- HfZrTi2O8 [Pmmm]: PBE (remark: doubtful) electron effective mass 1.03 m₀
- Pb2SO5 [C2/m]: HSE06@PBE theoretical minimum vertical band gap 4.502 eV
- Li4Cl3Br [Cmmm]: r2SCAN electron effective mass 0.47 m₀
- rutile MgF2 [P42/mnm], at 5 GPa: GW (G0W0 from PBEsol) theoretical minimum vertical band gap 11.79 eV; vs expt.: MgF2 (P42/mnm) at ambient pressure: optical gap = 11.8 eV (single crystal, approximate one-photon absorption edge)